[r2SCAN+rVV10] CsThCuPo₃ (P2₁/m): ΔH_f = -0.9 eV per atom
[r2SCAN0] NbO(AsO₄) (P4/n), Va_O⁰ defect: total magnetic moment change ΔM upon vacancy formation = 0.00 μB